## orthorhombic FeIr₃Zn₂ in No. 65, neutral Zn_Fe, 36-atom cell, from the pure elements
r2SCAN results
energy of formation: 0.3 eV

## PbZnSeTe, 2D sheet
r2SCAN results
unit cell dimension a: 4.266 angstrom
thickness between the outermost atoms: 4.987 angstrom

## monoclinic Co₅NiAl₆ (100) in No. 10, 12.0 Å film
HSE06 results
remark: doubtful: it includes the strain energy of another functional's geometry
γ_surf: 2.3 J/m2

## orthorhombic CrSCl in No. 59, 2D sheet, 1 layer
PBEsol+SOC results
maximum local spin moment: 2.903 μB
max. abs. orbital moment on a single atom: 0.019 μB

## tetragonal Cr₂FePt₉ in No. 123, neutral V_Fe, 48-atom cell
r2SCAN results
electronic density of states near the Fermi level (within about 0.4 eV): 0.965 states/eV per atom
spin polarization ratio near the Fermi energy: 37.85 %
total spin moment ms of the cell: 39.03 μB
maximum local spin moment: 3.612 μB

## tetragonal NbNi₉Si₂ in No. 123, Sb_Si, 1 in 8
PET-OMat-S (machine-learned potential) results
substitution energy: 1.5 eV

## orthorhombic Cu₂SiSe₃ (100) in No. 36, 11.5 Å film
PBEsol results
γ_surf: 0.2 J/m2

## orthorhombic Sc₂MnRh₃ (100) in No. 65, 4.4 Å film
HSEsol results
remark: doubtful: it includes the strain energy of another functional's geometry
γ_surf: 1.9 J/m2

## IrBi3O7 in Cmcm, P substituting for Bi (4-fold site), 1 in 12
PBEsol results
remark: doubtful: the cell's symmetry or starting geometry may have kept it from a lower structure
mean dopant–neighbour distance over the 4 closest atoms: 1.636 angstrom
ΔV/V (per-atom volumes): -2.150 %

## monoclinic Sr₂ZnGa₂ in No. 12
PBEsol results
formation energy from the elements: -0.4 eV/atom

## TlF in Pbcm, sheet, 1 layer
HSE06@PBE results
E_vac − E_CBM: 2.1 eV

## Au3AgZn4 in R-3m
MACE-MPA-0 (machine-learned potential) results
polycrystalline shear modulus in the Voigt-Reuss-Hill approximation: 16.46 GPa
Young's modulus (Voigt–Reuss–Hill average): 46.98 GPa
c11: 152.4 GPa
c12: 94.84 GPa
c13: 78.22 GPa
c33: 162.7 GPa